Simulation summary

r²SCAN gives Ca2Cu5Zn5 (Pmmm) an Im ε_inter at ħω = 3 eV of 5.4 and an Im ε_inter at ħω = 5 eV of 4.7.

r²SCAN gives NiIr2Ga3 (P4/mmm) an Im ε_inter at ħω = 0.5 eV of 41, an Im ε_inter at ħω = 0.75 eV of 23, an Im ε_inter at ħω = 1 eV of 42, an Im ε_inter at ħω = 1.25 eV of 26, an Im ε_inter at ħω = 1.5 eV of 22 and an Im ε_inter at ħω = 2 eV of 15.

r²SCAN predicts that ZrAuAl (P-62m) has an Im ε_inter at ħω = 3 eV of 14 and an Im ε_inter at ħω = 5 eV of 11.

r²SCAN gives Y6SnSe2S3 (C2/m) an Im ε_inter at ħω = 3 eV of 6.1 and an Im ε_inter at ħω = 5 eV of 5.1.

r²SCAN gives YCd2 (P6/mmm) an Im ε_inter at ħω = 0.5 eV of 21, an Im ε_inter at ħω = 0.75 eV of 17, an Im ε_inter at ħω = 1 eV of 20, an Im ε_inter at ħω = 1.25 eV of 22, an Im ε_inter at ħω = 1.5 eV of 19 and an Im ε_inter at ħω = 2 eV of 10.

r²SCAN predicts that Zr4Al2S (C2/m) has an Im ε_inter at ħω = 3 eV of 13 and an Im ε_inter at ħω = 5 eV of 8.0.

r²SCAN predicts that Ca4NiSn8 (Pmm2) has an Im ε_inter at ħω = 3 eV of 11 and an Im ε_inter at ħω = 5 eV of 5.3.

r²SCAN predicts that Ca2Rh2In3 (C2/m) has an Im ε_inter at ħω = 0.5 eV of 53, an Im ε_inter at ħω = 0.75 eV of 40, an Im ε_inter at ħω = 1 eV of 33, an Im ε_inter at ħω = 1.25 eV of 25, an Im ε_inter at ħω = 1.5 eV of 17 and an Im ε_inter at ħω = 2 eV of 16.

r²SCAN predicts that CoIrAl2 (Fm-3m) has an Im ε_inter at ħω = 0.5 eV of 31, an Im ε_inter at ħω = 0.75 eV of 27, an Im ε_inter at ħω = 1 eV of 24, an Im ε_inter at ħω = 1.25 eV of 19, an Im ε_inter at ħω = 1.5 eV of 21 and an Im ε_inter at ħω = 2 eV of 15.

r²SCAN gives Mg8Cu (I4/mmm) an Im ε_inter at ħω = 0.5 eV of 54, an Im ε_inter at ħω = 0.75 eV of 77, an Im ε_inter at ħω = 1 eV of 80, an Im ε_inter at ħω = 1.25 eV of 56, an Im ε_inter at ħω = 1.5 eV of 31 and an Im ε_inter at ħω = 2 eV of 11.

r²SCAN predicts that Ti6Ge2Si (P-62m) has an Im ε_inter at ħω = 3 eV of 20 and an Im ε_inter at ħω = 5 eV of 10.

r²SCAN predicts that NiAl5 (P4/mmm) has an Im ε_inter at ħω = 3 eV of 13 and an Im ε_inter at ħω = 5 eV of 4.3.

r²SCAN gives Ti2PtCu3 (Fddd) an Im ε_inter at ħω = 0.5 eV of 95, an Im ε_inter at ħω = 0.75 eV of 67, an Im ε_inter at ħω = 1 eV of 36, an Im ε_inter at ħω = 1.25 eV of 27, an Im ε_inter at ħω = 1.5 eV of 23 and an Im ε_inter at ħω = 2 eV of 22.

r²SCAN predicts that Sr3Ga2SnSi (Imm2) has an Im ε_inter at ħω = 0.5 eV of 3.1, an Im ε_inter at ħω = 0.75 eV of 4.4, an Im ε_inter at ħω = 1 eV of 11, an Im ε_inter at ħω = 1.25 eV of 11, an Im ε_inter at ħω = 1.5 eV of 10 and an Im ε_inter at ħω = 2 eV of 13.

r²SCAN predicts that Ti2BiS (R-3m) has an Im ε_inter at ħω = 3 eV of 15 and an Im ε_inter at ħω = 5 eV of 7.5.

r²SCAN predicts that TaNb2B4 (Immm) has an Im ε_inter at ħω = 0.5 eV of 60, an Im ε_inter at ħω = 0.75 eV of 45, an Im ε_inter at ħω = 1 eV of 32, an Im ε_inter at ħω = 1.25 eV of 22, an Im ε_inter at ħω = 1.5 eV of 21 and an Im ε_inter at ħω = 2 eV of 18.